Q: What does r²SCAN give for Si$_\text{In}$ in B2 InPd (1 in 16) (remark: doubtful)?
A: The energy of substitution is 0.9 eV.

Task: estimate the vdW-DF-cx result for Y$_\text{Ca}$ in AuCa$_{2}$Pt (Fm$\bar{3}$m) (1 in 16) (remark: doubtful: it includes the strain energy of another functional's geometry).
Answer: energy of substitution -0.5 eV

Q: What does MACE-MPA-0 (machine-learned potential) give for Ru$_\text{Co}$ in AlCo$_{2}$Si$_{2}$ (P$\bar{3}$m1) (1 in 12)?
A: The energy of substitution is 0.4 eV.

Q: What does TM give for Co substituting for Ru in Ru2GeSi (Fm-3m) (1 in 16) (remark: doubtful: it includes the strain energy of another functional's geometry)?
A: The energy of substitution is 1.0 eV.

Task: estimate the PET-OMat-S (machine-learned potential) result for Mo$_\text{W}$ in GeV$_{6}$W (Pm$\bar{3}$) (1 in 4).
Answer: energy of substitution 0.0 eV

Task: estimate the LDA result for Zn$_\text{Al}$ (site 4 of 5) in AgAl$_{7}$Ca$_{2}$ (C222) (1 in 21) (remark: doubtful: it includes the strain energy of another functional's geometry).
Answer: energy of substitution -0.3 eV

Task: estimate the mBEEF result for N substituting for Se in a sheet of SbSeCl (1 in 10) (remark: doubtful: it includes the strain energy of another functional's geometry).
Answer: energy of substitution 2.0 eV

Task: estimate the r²SCAN result for Bi substituting for Sn in SnSi2As4 (P-42m) (1 in 4).
Answer: energy of substitution 1.0 eV

Q: What does PBEsol give for Sr substituting for Cs in Cs2HfBrI5 (I4mm) (1 in 8)?
A: The energy of substitution is 0.6 eV.

Q: What does PBEsol give for Cd$_\text{Sc}$ (site 1 of 2) in Lu$_{3}$O$_{6}$Sc (R$\bar{3}$) (1 in 4)?
A: The energy of substitution is 8.3 eV.

Task: estimate the HSE06 result for Si substituting for Ga (3-fold site) in Ba5Ga5Sn (P-6m2) (1 in 20) (remark: doubtful: it includes the strain energy of another functional's geometry).
Answer: energy of substitution 0.3 eV

Task: estimate the N12 result for Pb$_\text{Ga}$ (site 2 of 2) in Ga$_{3}$O$_{2}$Sc$_{9}$ (P$\bar{3}$m1) (1 in 6) (remark: doubtful: it includes the strain energy of another functional's geometry).
Answer: energy of substitution 0.7 eV

Q: What does PBEsol give for Cd$_\text{Nb}$ in Nb$_{3}$Te (Pm$\bar{3}$n) (1 in 24)?
A: The energy of substitution is 2.5 eV.

Q: What does PBEsol give for Al$_\text{Sn}$ in Ag$_{2}$MgSn (P4/mmm) (1 in 8)?
A: The energy of substitution is 0.1 eV.

Task: estimate the SevenNet-0 (machine-learned potential) result for As$_\text{P}$ (site 1 of 2) in Al$_{2}$In$_{2}$NP$_{3}$ (Pmm2) (1 in 12).
Answer: energy of substitution 0.3 eV

Q: What does HSE06 give for Cd substituting for In (6-fold site) in NiIn3 (P42/mnm) (1 in 24)?
A: The energy of substitution is -0.1 eV.

Task: estimate the PET-OMat-S (machine-learned potential) result for Ag$_\text{Pt}$ (next to 5 Al and 7 Pt) in Al$_{3}$Pt$_{5}$ (Pbam) (1 in 20).
Answer: energy of substitution 1.2 eV

Task: estimate the PET-OMat-S (machine-learned potential) result for Au$_\text{Zn}$ in ordered Cd$_{0.5}$Zn$_{0.5}$SiAs$_{2}$ (I$\bar{4}$) (1 in 8).
Answer: energy of substitution 0.8 eV

Q: What does r2SCAN+D3(BJ) give for S$_\text{N}$ (site 1 of 6) in ordered In$_{0.625}$Al$_{0.375}$N (Pm) (1 in 16)?
A: The energy of substitution is 1.1 eV.

Q: What does PBEsol give for P$_\text{As}$ (site 3 of 3) in As$_{4}$Au$_{3}$Ba$_{2}$Cu (C222) (1 in 12)?
A: The energy of substitution is -0.1 eV.

Task: estimate the r²SCAN result for Pb$_\text{Al}$ (site 4 of 6) in ordered Ga$_{0.25}$Al$_{0.75}$As (R3m) (1 in 18).
Answer: energy of substitution 2.3 eV

Q: What does r²SCAN give for Al$_\text{Si}$ in MoSi$_{2}$Ta$_{2}$ (P4/mbm) (1 in 12)?
A: The energy of substitution is 0.8 eV.

Task: estimate the PBEsol result for Mn substituting for Co (site 1 of 3) in Ru2RhCo3Al6 (P1) (1 in 9).
Answer: energy of substitution 0.8 eV

Task: estimate the optB88-vdW result for Si$_\text{Cu}$ in stannite Cu$_{2}$GeS$_{4}$Zn (I$\bar{4}$2m) (1 in 10) (remark: doubtful: it includes the strain energy of another functional's geometry).
Answer: energy of substitution 1.7 eV

Q: What does LDA give for Na$_\text{Cr}$ in C15 Cr$_{2}$Nb (1 in 16) (remark: doubtful: it includes the strain energy of another functional's geometry)?
A: The energy of substitution is 4.2 eV.

Task: estimate the rVV10 result for Si$_\text{As}$ (site 1 of 4) in anorpiment (As$_{2}$S$_{3}$) (P$\bar{1}$) (1 in 16).
Answer: energy of substitution 0.1 eV

Q: What does r²SCAN give for Ru$_\text{Zr}$ in GeO$_{4}$Zr (C2/c) (1 in 4)?
A: The energy of substitution is 10.4 eV.

Task: estimate the optB88-vdW result for Mg$_\text{Mo}$ (site 1 of 2) in MoN (P31c) (1 in 24) (remark: doubtful: it includes the strain energy of another functional's geometry).
Answer: energy of substitution -0.3 eV

Task: estimate the PBEsol result for As$_\text{Se}$ (site 1 of 3) in ordered RbSbS$_{0.5}$Se$_{1.5}$ (P1) (1 in 12).
Answer: energy of substitution 1.8 eV

Q: What does PBEsol give for Br substituting for I in AgHgSI (P212121) (1 in 8)?
A: The energy of substitution is -0.1 eV.

Q: What does r²SCAN give for S$_\text{Te}$ (next to 3 Cr and 1 Mn) in Cr$_{3}$Mn$_{3}$Te$_{8}$ (R$\bar{3}$m) (1 in 16)?
A: The energy of substitution is -0.6 eV.

Task: estimate the r²SCAN result for Sb$_\text{S}$ (site 2 of 3) in ordered GeS$_{0.375}$Se$_{0.625}$ (Pm) (1 in 6) (remark: doubtful: it includes the strain energy of another functional's geometry).
Answer: energy of substitution 1.4 eV